- Nb–O bond cleavage in NbO(OH)2-ONbO(OH)2 (a cluster model of Nb2O5) by H2O2 in aqueous solution with the reagent's O–O bond left intact, 3 additional explicit water molecules, 1 M etchant, pathway in which the metal first binds the incoming group: PBE0-D3(BJ)/SMD//B3LYP-D4 (remark: this method missed its lab check; another path, with a much lower barrier, may be taken instead; rough, as its top isn't a saddle; the metal has fewer neighbors than in many solids, so may react far more easily than its film; the metal may hold too few waters; ωB97M-V's barriers on metals are below measured ones; forms with a further bridge, which can be much lower, were left out) Gibbs free energy of activation ΔG‡ at 25 °C for the greatest climb from the reactants or any previously reached minimum 31.4 kJ/mol, log10 of the Eyring rate constant per bond (s⁻¹) at 25 °C and 1 M etchant 7.3
- aqueous-phase Si–O bond cleavage of Si(NH2)(OH)2–OSiH3 (silicon oxynitride cluster) by HF alongside HCl, 3 additional explicit water molecules, 1 M preassociated etchant, associative pathway: r²SCAN-D4/SMD//B3LYP-D4 (remark: this method missed its lab check; probably overstates the barrier, as another protonated group would leave first) Gibbs free energy of activation ΔG‡ at 25 °C for the greatest climb from the reactants or any previously reached minimum 42.9 kJ/mol, log10(k_Eyring/s⁻¹) per bond at 25 °C with 1 mol/L pre-associated etchant 5.3
- the aqueous cleavage of the Ge-Ge bond of Ge(OH)2F-GeH3 (a cluster model of germanium) by HF2⁻, 3 further explicit waters, etchant at 1 mol/L, an alternative to the lowest path found, associative path: PBE0-D3(BJ)/SMD//B3LYP-D4 (remark: this method missed its lab check; the vibrations don't confirm a saddle; ωB97M-V's barriers for Ge and SiGe are far above those from measured etch rates) Gibbs free energy of activation ΔG‡ at 25 °C for the greatest climb from the reactants or any previously reached minimum 147.7 kJ/mol
- aqueous cleavage of the Si-B bond of SiF3-BH3⁻ (a cluster model of boron-doped silicon) by HF, explicit solvation by 3 further H2O, 1 mol dm⁻³ etchant, by an associative mechanism: PBE0-D3(BJ)/SMD//B3LYP-D4 (remark: this method missed its lab check) Gibbs free energy of activation ΔG‡ at 25 °C for the greatest climb from the reactants or any previously reached minimum 120.1 kJ/mol, log10 of the Eyring rate constant per bond (s⁻¹) at 25 °C and 1 M etchant -8.2
- the aqueous oxidation of the Ge-H bond of GeH3-H by H2O2 with HF, 3 further explicit waters, etchant at 1 mol/L, its parts already together, one-step oxidation: PBE0-D3(BJ)/SMD//B3LYP-D4 (remark: this method missed its lab check; B3LYP-D4 and ωB97M-V disagree, so the saddle may be misplaced; ωB97M-V's barriers for Ge and SiGe are far above those from measured etch rates) Gibbs free energy of activation ΔG‡ at 25 °C for the greatest climb from the reactants or any previously reached minimum 122.3 kJ/mol, log10(k_Eyring/s⁻¹) per bond at 25 °C with 1 mol/L pre-associated etchant -8.6
- aqueous-phase oxidation of the Si-Si bond of SiF3-Si(SiH3)2GeH3 (SiGe cluster model) by HO2⁻, 3 extra explicit H2O, [etchant] = 1 M, multistep oxidation, not the lowest path found: ωB97M-V/SMD//B3LYP-D4 (remark: this method missed its lab check; rough, as a constrained structure stands in for a saddle) Gibbs free energy of activation ΔG‡ at 25 °C for the greatest climb from the reactants or any previously reached minimum 85.1 kJ/mol
- Mo–O bond breaking mediated by two HF in the MoO3 model compound MoO2(OH)-OMoO2OH in water, extra explicit H2O: 3, etchant: 1 mol/L, preassociated, pathway: metal binds incoming ligand first: ωB97M-V/C-PCM//B3LYP-D4 (remark: this method missed its lab check; a lower path may exist; the metal has fewer neighbors than in many solids, so may react far more easily than its film; the metal may hold too few waters; ωB97M-V's barriers on metals are below measured ones; forms with a further bridge, which can be much lower, were left out) Gibbs free energy of activation ΔG‡ at 25 °C for the greatest climb from the reactants or any previously reached minimum 35.0 kJ/mol, log10(k_Eyring/s⁻¹) per bond at 25 °C with 1 mol/L pre-associated etchant 6.7
- Si–Cl bond scission by HF2⁻(aq) in the Si(SiH3)3–Cl cluster representing a halogen-etched Si surface, explicit solvation by 3 further H2O, 1 mol dm⁻³ etchant, by an associative mechanism: ωB97M-V/C-PCM//B3LYP-D4 (remark: this method missed its lab check) Gibbs free energy of activation ΔG‡ at 25 °C for the greatest climb from the reactants or any previously reached minimum 24.1 kJ/mol, log10 of the Eyring rate constant per bond (s⁻¹) at 25 °C and 1 M etchant 8.6
- aqueous H2O2 oxidizing the Si-Si bond of the silicon model cluster SiH3-SiH3, multistep oxidation in 1 M etchant with 2 extra explicit solvent waters: PBE0-D3(BJ)/SMD//B3LYP-D4 (remark: this method missed its lab check) Gibbs free energy of activation ΔG‡ at 25 °C for the greatest climb from the reactants or any previously reached minimum 120.4 kJ/mol, log10 of the Eyring rate constant per bond (s⁻¹) at 25 °C and 1 M etchant -8.3
- water-induced Si-C bond scission in the Si(OH)3-CH2Si(OH)3 cluster model of SiC or SiCO in aqueous solution, direct reaction in pure water with no adduct, 3 more waters included explicitly, alternative to the lowest route found: LC-ωPBE-D3(BJ)/SMD//B3LYP-D4 (remark: this method missed its lab check) Gibbs free energy of activation ΔG‡ at 25 °C for the greatest climb from the reactants or any previously reached minimum 193.4 kJ/mol
- Si–O bond cleavage in SiF3-OGa(OH)2(H2O) (gallium silicate cluster model) by OH⁻ in aqueous solution, explicit solvation by 3 further H2O, 1 mol dm⁻³ etchant, by an associative mechanism: r²SCAN-D4/SMD//B3LYP-D4 (remark: this method missed its lab check; the vibrations don't confirm a saddle; the metal has fewer neighbors than in many solids, so may react far more easily than its film; the metal may hold too few waters; forms with a further bridge, which can be much lower, were left out) Gibbs free energy of activation ΔG‡ at 25 °C for the greatest climb from the reactants or any previously reached minimum 31.7 kJ/mol, log10 of the Eyring rate constant per bond (s⁻¹) at 25 °C and 1 M etchant 7.2
- reaction Si(SiH3)(OH)2-SiH3 + F⁻ (Si-Si cleavage, aqueous, Si cluster model), explicit solvation by 2 further H2O, 1 mol dm⁻³ etchant, by an associative mechanism: r²SCAN-D4/SMD//B3LYP-D4 (remark: this method missed its lab check) Gibbs free energy of activation ΔG‡ at 25 °C for the greatest climb from the reactants or any previously reached minimum 35.0 kJ/mol, log10 of the Eyring rate constant per bond (s⁻¹) at 25 °C and 1 M etchant 6.7
- Ge–O bond cleavage in Ge(OGeH3)(OH)2-OGeH3 (a cluster model of GeO2) by H2O2 in aqueous solution with the reagent's O–O bond left intact, explicit solvation by 3 further H2O, 1 mol dm⁻³ etchant, by an associative mechanism: r²SCAN-D4/SMD//B3LYP-D4 (remark: this method missed its lab check) Gibbs free energy of activation ΔG‡ at 25 °C for the greatest climb from the reactants or any previously reached minimum 40.3 kJ/mol, log10 of the Eyring rate constant per bond (s⁻¹) at 25 °C and 1 M etchant 5.7
- cleavage of the Si–O bond by H3PO4 in water for the SiF3-OSiH3 cluster model of SiO2, 1 M etchant, 2 more waters treated explicitly, associative channel, distinct from the lowest-lying path found: LC-ωPBE-D3(BJ)/SMD//B3LYP-D4 (remark: this method missed its lab check) Gibbs free energy of activation ΔG‡ at 25 °C for the greatest climb from the reactants or any previously reached minimum 54.6 kJ/mol
- the aqueous cleavage of the Ge-Si bond of GeH2(OH)-SiH3 (a cluster model of SiGe) by water (helped by H3PO4), 3 further explicit waters, etchant at 1 mol/L, an alternative to the lowest path found, direct path with no adduct: r²SCAN-D4/SMD//B3LYP-D4 (remark: this method missed its lab check; ωB97M-V's barriers for Ge and SiGe are far above those from measured etch rates) Gibbs free energy of activation ΔG‡ at 25 °C for the greatest climb from the reactants or any previously reached minimum 169.9 kJ/mol
- aqueous TaO(OH)2-OTaO(OH)2 + F⁻ reaction (Ta–O cleavage, Ta2O5 cluster model), 1 further explicit water, [etchant] = 1 M, path with the metal binding the incoming group first: LC-ωPBE-D3(BJ)/SMD//B3LYP-D4 (remark: this method missed its lab check; the metal has fewer neighbors than in many solids, so may react far more easily than its film; the metal may hold too few waters; with so few waters the barrier may be far off; ωB97M-V's barriers on metals are below measured ones; forms with a further bridge, which can be much lower, were left out) Gibbs free energy of activation ΔG‡ at 25 °C for the greatest climb from the reactants or any previously reached minimum 48.1 kJ/mol, log10 of the Eyring rate constant per bond (s⁻¹) at 25 °C and 1 M etchant 4.4
- Si–O bond cleavage at Si(OH)2-O in the Si(OH)2O(SiH2O) ring (a cluster model of strained SiO2) by H3PO4 in aqueous solution, explicit solvation by 3 further H2O, 1 mol dm⁻³ etchant, by an associative mechanism: r²SCAN-D4/SMD//B3LYP-D4 (remark: this method missed its lab check) Gibbs free energy of activation ΔG‡ at 25 °C for the greatest climb from the reactants or any previously reached minimum 17.2 kJ/mol, log10 of the Eyring rate constant per bond (s⁻¹) at 25 °C and 1 M etchant 9.8
- aqueous etch step in which HF and H3O⁺ together break the Si-O bond of the Ga-silicate cluster Si(OH)3-OGa(OH)2(H2O), 3 more waters included explicitly, 1 mol dm⁻³ etchant with its components already associated, proceeds associatively, not by the lowest path found: PBE0-D3(BJ)/SMD//B3LYP-D4 (remark: this method missed its lab check; the metal has fewer neighbors than in many solids, so may react far more easily than its film; the metal may hold too few waters; forms with a further bridge, which can be much lower, were left out) Gibbs free energy of activation ΔG‡ at 25 °C for the greatest climb from the reactants or any previously reached minimum 64.9 kJ/mol
- the aqueous oxidation of the Ge-Ge bond of Ge(OGeH3)(GeH3)2-GeH3 (a cluster model of germanium under its native oxide) by HO2⁻, 3 further explicit waters, etchant at 1 mol/L, multistep oxidation: r²SCAN-D4/SMD//B3LYP-D4 (remark: this method missed its lab check; ωB97M-V's barriers for Ge and SiGe are far above those from measured etch rates) Gibbs free energy of activation ΔG‡ at 25 °C for the greatest climb from the reactants or any previously reached minimum 33.1 kJ/mol, log10 of the Eyring rate constant per bond (s⁻¹) at 25 °C and 1 M etchant 7.0